With DFT (PBEsol), we obtain for O atoms dispersed at random in the lattice interstices of cubic ruthenium monoaluminide (RuAl) (Pm$\bar{3}$m) (6.1 for every 100 atomic sites of the perfect crystal) a density of 7.88 g/cm³ and a volume change from the perfect crystal with as many sites (uncertain by 0.5 points or more) of 3.8 %. Calculations on the P21/c monoclinic phase of HfO$_{2}$ with Si dopants occupying 6.25% of cation sites (coherent with the (001) plane of the polar phase at -2% biaxial strain, in its own most stable orientation, one SQS supercell (Hf$_{30}$Si$_{2}$O$_{64}$)) with r2SCAN+rVV10 yield a density of 10.051 g/cm³ and an effective polar phonon frequency of 347 cm-1. With r2SCAN+rVV10, we obtain for wurtzite Al0.67Sc0.33N with O on 12.5% of the anion sites and compensating vacancies on 4.17% of the cation sites (stress-free, one quasi-random Al30Sc16N42O6 cell) a density of 3.333 g/cm³, an effective polar phonon frequency (perpendicular to c) of 608 cm-1 and an effective polar phonon frequency (along c) of 465 cm-1. Calculations on site-exchange disorder in cubic AlIr (Pm$\bar{3}$m) (LRO parameter 0.51, ordered = 1, random = 0) with DFT (PBEsol) (remark: the lattice partly rebuilt itself on relaxing; a cell changed shape, which a film might not allow; not fully relaxed) yield a density of 12.9 g/cm³ and a volume change from the perfect crystal with as many sites (uncertain by 0.5 points or more) of 5.5 %. Calculations on HfO$_{2}$:Sc (Pca2₁, 6.25% cation-site substitution, 1.56% of O sites vacant for charge balance) ((001) film, equibiaxial strain -2%, one SQS realization, cell contents Hf$_{30}$Sc$_{2}$O$_{63}$) with r2SCAN+rVV10 yield a density of 10.384 g/cm³ and an effective polar phonon frequency of 329 cm-1. Calculations on wurtzite-type GaN with neodymium substituted on 4.17% of the cation sites (relaxed lattice parameters and positions (zero stress), one Ga$_{46}$Nd$_{2}$N$_{48}$ SQS, no configurational averaging) with r2SCAN+rVV10 yield a density of 6.211 g/cm³, an effective polar phonon frequency (perpendicular to c) of 539 cm-1 and an effective polar phonon frequency (along c) of 513 cm-1. Calculations on wurtzite-type GaN with yttrium substituted on 16.7% of the cation sites ((0001) film, equibiaxial strain 0%, one SQS realization, cell contents Ga$_{40}$Y$_{8}$N$_{48}$) with r2SCAN+rVV10 yield a density of 5.890 g/cm³, an effective polar phonon frequency (perpendicular to c) of 517 cm-1 and an effective polar phonon frequency (along c) of 462 cm-1. With r2SCAN+rVV10, we obtain for vacancy-compensated ZrO$_{2}$:Sr (space group Pca21, 6.25 at.% Sr on a cation basis, 3.12% of O sites empty, dopants filling neighboring cation planes ⊥ c in turn) (supercell of Zr$_{30}$Sr$_{2}$O$_{62}$, σ$_{ij}$ = 0 for all components) a density of 5.885 g/cm³ and an effective polar phonon frequency of 281 cm-1.